Calculated properties

amorphous In-Ga-Zn oxide (In:Ga:Zn = 1:1:2), Ga atom (with a share of the trapped electrons; neighbours O at 1.84, 1.90 and 2.03 Å; nearest metal Zn at 2.56 Å; 1.59 Å from the defect) at an O vacancy (charge 0; the missing O was bonded to 2 In, 1 Ga and 1 Zn; nearest metals Ga at 1.6 Å, In at 1.9 Å, Zn at 2.3 Å, In at 2.7 Å and Ga at 3.0 Å) | LAK on r2SCAN geometries (remark: such values missed their lab check; a learned potential made the glass; includes a lasting rearrangement of the glass) | quadrupole coupling C_Q of ⁷¹Ga: 23.4 MHz | field-gradient asymmetry η: 0.65
wurtzite zinc(II) oxide, Cu–N complex (Cu_Zn–N_O), charge +3, spin 1/2, about Cs symmetry, nucleus: O with 4 Zn at 1.89 to 1.99 Å, 4.05 Å from the atom with the most spin | HSE06 (remark: may be spin-contaminated) | isotropic ¹⁷O hyperfine coupling a: -1.83 MHz | axial ¹⁷O hyperfine coupling b (A∥ = a + 2b): -0.87 MHz | quadrupole coupling eQVzz/h of ¹⁷O: -1.12 MHz | field-gradient asymmetry η: 0.02 | net spin on the atom (in its Voronoi cell): 0.004 electrons | net p spin on the atom (in its PAW sphere): 0.003 electrons